Calculated properties

1. hydroxylated α-cristobalite SiO$_{2}$(101) (single silanols, 4.9 OH/nm²), band of the Si-O stretch of OH bonded to Si (mixed with the motion of the slab's own bonds; one mode per cell) at the reacting site before the step La-O-H* + Hf(NMe2)4 → La-O-Hf(NMe2)3* + HNMe2 (earlier: LaCp3 binds at O-H and loses Cp as CpH, then H2O replaces the grafted group's Cp with OH, releasing CpH (twice)), computational cell 1.6 nm² in area: rev-vdW-DF2 (remark: such values missed their lab check in r2SCAN+rVV10; other bonds also changed, which the equation doesn't show) harmonic wavenumber 948 cm-1
2. OH/H-terminated Ge(100)-(2×1) (one of each per dimer, all OH on the same side of the dimer row), band of the antisymmetric N-C stretch of CH3 bonded to N (3 modes per cell) at the reacting site after the step O-H* + Hf(NMe2)4 → O-Hf(NMe2)3* + HNMe2, computational cell 1.3 nm² in area: DFT-PBEsol (remark: another conformer than in r2SCAN+rVV10; the product may have lower forms) harmonic wavenumber (intensity-weighted mean) 1172 cm-1
3. B1 MgO, Li-N pair (Li$_\text{Mg}$–N$_\text{O}$), charge +3, Cs symmetry, local vibrational mode: the 3rd highest of 3, shared by the defect's Li and N: RPBE at r2SCAN's lattice (remark: its lab check passed, but had no case like this) harmonic wavenumber 759 cm-1
4. OH-terminated amorphous InGaZnO$_{4}$ (6.9 OH nm⁻²), gain peak (mostly the Si-H stretch of SiH2 bonded to two O; the higher in wavenumber of 2 such) in the infrared difference spectrum (after less before, reacting groups only, field normal to the surface, 20 cm-1 line width) of the step O-H* + O-SiH2(NHtBu)* → (O)2SiH2* + tBuNH2 (earlier: SiH2(NHtBu)2 binds at O-H and loses NHtBu as tBuNH2), computational cell 1.2 nm² in area: r2SCAN+rVV10 (remark: such values missed their lab check in r2SCAN+rVV10; one small patch, and a learned potential made the glass; the product may have lower forms) harmonic wavenumber 2213 cm-1
5. β-Si$_{3}$N$_{4}$(0001) with OH and NH coverages of 6.0 and 6.0 nm⁻², band of the antisymmetric Hf-Cl stretch of Cl bonded to Hf (2 modes per cell) at the reacting site after the step O-H* + HfCl4 → O-HfCl3* + HCl, computational cell 1.5 nm² in area: DFT-PBEsol (remark: such values missed their lab check in r2SCAN+rVV10; the product may have lower forms; less sure, as it couples to atoms that were held) harmonic wavenumber (intensity-weighted mean) 393 cm-1
6. hydroxylated α-Al2O3(0001), with 15.3 bridging OH per nm², band of the O-H stretch of weakly hydrogen-bonded OH bonded to two Al (the lower in wavenumber of 2 such; 2 modes per cell) at the reacting site after the step Ru(chd)(CO)3 → Ru(chd)(CO)2* + CO (chd = 1,3-cyclohexadiene), 1.4 nm² cell: r2SCAN+rVV10 (remark: such values missed their lab check in r2SCAN+rVV10; the product may have lower forms) harmonic wavenumber (intensity-weighted mean) 3757 cm-1, harmonic wavenumber with D in place of H 2735 cm-1
7. Si(001)-2×1 with all other surface sites capped by H, band of the twist of GeH2 bonded to two Ge (one mode per cell) at the reacting site after the step Ge2H6(g) → Ge2H5* + H* (at the two atoms of one dimer (bare Si and bare Ge)), computational cell 2.4 nm² in area: DFT-PBEsol (remark: the product may have lower forms) harmonic wavenumber 599 cm-1
8. HfO2 in Pca21, Ti on Hf's site next to interstitial H, charge 0, C1 symmetry, local vibrational mode: the 2nd highest of 3, a bend or wag of H across its bond to O: HSE06 at r2SCAN's lattice harmonic wavenumber 922 cm-1